Calculated properties

Q: What does rigid-ion Morse (force field) give for orthorhombic CaTiO₃ (+1% biaxial strain in the (001) plane)?
A: The energy relative to the unstrained cell is 2.449 meV/atom and the mean in-plane stress, positive in tension is 3.437 GPa.

Q: What does Stillinger-Weber (force field) give for ordered ZnS₀.₅Se₀.₅ (space group No. 156) (+1% biaxial strain in the (11-20) plane)?
A: The energy relative to the unstrained cell is 1.718 meV/atom and the mean in-plane stress, positive in tension is 1.238 GPa.